r²SCAN+rVV10 on rev-vdW-DF2 geometries run on adsorbate-free GaN(10-10), ordered monolayer of the phosphonic acid C10H6F17O3P (R-PO(OH)2 → RPO3H* + H*, R = 1H,1H,2H,2H-perfluorodecyl, H* on a surface anion), areal density 3.04 nm⁻², 1-molecule supercell (remark: this kind of calculation missed its lab check; such changes were mostly too negative; protons moved, so the layer isn't quite the equation's product) finished: coating-induced work function change Δφ from the vacuum level shift under flat-band conditions = 2.46 eV
r²SCAN+rVV10 on rev-vdW-DF2 geometries run on adsorbate-free MgO(100), ordered monolayer of the phosphonic acid C10H6F17O3P (R-PO(OH)2 → RPO3H* + H*, R = 1H,1H,2H,2H-perfluorodecyl, H* on a surface anion), areal density 3.25 nm⁻², 2-molecule supercell (remark: this kind of calculation missed its lab check; such changes were mostly too negative) finished: coating-induced work function change Δφ from the vacuum level shift under flat-band conditions = 2.73 eV
rev-vdW-DF2 run on adsorbate-free ZrN(100), ordered monolayer of the phosphonic acid C12H27O3P (R-PO(OH)2 → RPO3H* + ½ H2, R = dodecyl), areal density 3.82 nm⁻², 2-molecule supercell (remark: this kind of calculation missed its lab check; such changes were mostly too negative) finished: work function difference (coated minus uncoated) = 0.24 eV
BEEF-vdW on rev-vdW-DF2 geometries run on clean rutile TiO2(110), ordered monolayer of the carboxylic acid C8H8O2 (R-COOH → RCOO* + H*, R = benzyl, H* on a surface anion), areal density 3.49 nm⁻², 2-molecule supercell (remark: this kind of calculation missed its lab check; sensitive to the slab's thickness; such changes were mostly too negative) finished: coating-induced work function change Δφ from the vacuum level shift under flat-band conditions = -0.91 eV
BEEF-vdW on rev-vdW-DF2 geometries run on clean Ag(111) single-crystal surface, ordered monolayer of the carboxylic acid C12H25NO2 (R-COOH → RCOO* + ½ H2, R = 11-aminoundecyl), areal density 3.97 nm⁻², 2-molecule supercell (remark: this kind of calculation missed its lab check; such changes were mostly too negative) finished: work function difference (coated minus uncoated) = -0.73 eV
rev-vdW-DF2 run on clean Re(0001) single-crystal surface, ordered monolayer of the phosphonic acid C6H7O3P (R-PO(OH)2 → RPO3H* + ½ H2, R = phenyl), areal density 3.81 nm⁻², 2-molecule supercell (remark: this kind of calculation missed its lab check; such changes were mostly too negative) finished: work function difference (coated minus uncoated) = -2.65 eV
rev-vdW-DF2 run on adsorbate-free AlN(10-10), ordered monolayer of the amine C10H6F17N (R-NH2 → RNH2*, R = 1H,1H,2H,2H-perfluorodecyl), areal density 3.24 nm⁻², 1-molecule supercell (remark: this kind of calculation missed its lab check; such changes were mostly too negative; protons moved, so the layer isn't quite the equation's product) finished: coating-induced work function change Δφ from the vacuum level shift under flat-band conditions = 0.21 eV
optB88-vdW on rev-vdW-DF2 geometries run on clean Pt(111) single-crystal surface, ordered monolayer of the thiol C11H25NS (R-SH → RS* + ½ H2, R = 11-aminoundecyl), areal density 5 nm⁻², 1-molecule supercell (remark: this kind of calculation missed its lab check; such changes were mostly too negative; noisy by about 0.05 eV) finished: work function difference (coated minus uncoated) = -2.79 eV
rev-vdW-DF2 run on clean Co(0001) single-crystal surface, ordered monolayer of the carboxylic acid C13H23F3O2 (R-COOH → RCOO* + ½ H2, R = 12,12,12-trifluorododecyl), areal density 3.17 nm⁻², 1-molecule supercell (remark: this kind of calculation missed its lab check; such changes were mostly too negative) finished: work function difference (coated minus uncoated) = -0.61 eV
rev-vdW-DF2 run on clean Ta-terminated θ-TaN(0001), ordered monolayer of the carboxylic acid C11H5F17O2 (R-COOH → RCOO* + ½ H2, R = 1H,1H,2H,2H-perfluorodecyl), areal density 2.69 nm⁻², 1-molecule supercell (remark: this kind of calculation missed its lab check; such changes were mostly too negative; a carboxylate has bent over, and binds through its carbon too) finished: work function difference (coated minus uncoated) = -1.04 eV
r²SCAN+rVV10 on rev-vdW-DF2 geometries run on bare CoSi2(111), ending in a Si-Co-Si trilayer, ordered monolayer of the thiol C18H38S (R-SH → RS* + ½ H2, R = octadecyl), areal density 4.1 nm⁻², 2-molecule supercell (remark: this kind of calculation missed its lab check; such changes were mostly too negative) finished: work function difference (coated minus uncoated) = -1.97 eV
BEEF-vdW on rev-vdW-DF2 geometries run on clean wurtzite ZnO(10-10), ordered monolayer of the alcohol C10H5F17O (R-OH → RO* + H*, R = 1H,1H,2H,2H-perfluorodecyl, H* on a surface anion), areal density 2.39 nm⁻², 2-molecule supercell (remark: this kind of calculation missed its lab check; such changes were mostly too negative; protons moved, so the layer isn't quite the equation's product) finished: coating-induced work function change Δφ from the vacuum level shift under flat-band conditions = 0.07 eV
BEEF-vdW on rev-vdW-DF2 geometries run on bare Al(111), ordered monolayer of the amine C8H19N (R-NH2 → RNH2*, R = octyl), 3.63 molecules per nm², 1 per cell (remark: this kind of calculation missed its lab check; such changes were mostly too negative; a thicker slab binds a little more weakly) finished: work function difference (coated minus uncoated) = -2.44 eV
r²SCAN+rVV10 on rev-vdW-DF2 geometries run on adsorbate-free TiN(100), ordered monolayer of the phosphonic acid C11H26NO3P (R-PO(OH)2 → RPO3H* + ½ H2, R = 11-aminoundecyl), areal density 3.74 nm⁻², 1-molecule supercell (remark: this kind of calculation missed its lab check; such changes were mostly too negative) finished: work function difference (coated minus uncoated) = -0.06 eV
r²SCAN+rVV10 on rev-vdW-DF2 geometries run on bare Ni(111), ordered monolayer of the phosphonic acid C8H19O3P (R-PO(OH)2 → RPO3* + H2, R = octyl), 4.81 molecules per nm², 1 per cell (remark: this kind of calculation missed its lab check; such changes were mostly too negative) finished: work function difference (coated minus uncoated) = -0.97 eV
r²SCAN+rVV10 on rev-vdW-DF2 geometries run on bare RuAl(110), ordered monolayer of the thiol C11H24OS (R-SH → RS* + ½ H2, R = 11-hydroxyundecyl), 3.99 molecules per nm², 1 per cell (remark: this kind of calculation missed its lab check; r2SCAN+rVV10's magnetism here may be an artefact; such changes were mostly too negative) finished: work function difference (coated minus uncoated) = -1.20 eV